First-principles data

| Compound | Space group | System | Method | Result |
|---|---|---|---|---|
| Ga6P2AsSb3 | P3m1 | - | HSE06 | computed E_g (direct) 0.282 eV |
| HfTi3S8 | R-3m | - | HSE06+D3(BJ) | computed E_g (direct) 0.775 eV |
| PdCs2Te2 | Immm | - | DD-r²SCANH | computed E_g (direct) 2.210 eV |
| O1-nickel dioxide | P-3m1 | - | HSE06+D3 | computed E_g (direct) 2.834 eV |
| SiCl4 | I-43m | - | LDA | computed E_g (direct) 5.487 eV |
| AuAs3O6 | P2/m | - | TM | computed E_g (direct) 0.902 eV |
| CsLaSeTe | R3m | - | LDA | computed E_g (direct) 2.009 eV |
| BaNiF6 | R-3m | +4.5% biaxial strain in the (0001) plane, other dimensions held | HSE06 | computed E_g (direct) 4.052 eV; directional harmonic mean hole mass ⟨1/m_h*⟩⁻¹ 4.300 mₑ; strain energy per atom 12.66 meV atom⁻¹; mean biaxial stress (tension positive) 3.167 GPa |
| Ga4NP3 | P3m1 | - | r²SCANh | computed E_g (direct) 0.226 eV |
| C6H8N3O5Re | P-1 | at 6 GPa | DD-r²SCANH | computed E_g (direct) 5.262 eV |
| Cd4Te3Se | P-43m | -1.6% biaxial strain in the (001) plane | BLYP | computed E_g (direct) 0.468 eV |
| Li2TlAsS4 | I-42m | +1% biaxial strain in the (100) plane | PBEsol | computed E_g (direct) 1.348 eV |
| CHN | I4mm | at 2 GPa | PBEsol+D3(BJ) | computed E_g (direct) 6.476 eV |
| CuLi2PS4 | Pc | - | HSE06 | computed E_g (direct) 3.312 eV |
| Cd5S4Se | I4/m | - | HSE06 | computed E_g (direct) 1.328 eV; median optical excitation energy 5.364 eV |
| BAlN2 | Pca21 | - | GLLB-SC | computed E_g (direct) 7.592 eV |